First-principles data

Task: estimate the DFT (LDA) result for rhombohedral NaGeAs (No. 160) (remark: doubtful: the gap is so narrow that the bands may be inverted).
Answer: hole eff. mass (directional harmonic avg.) 0.317 m0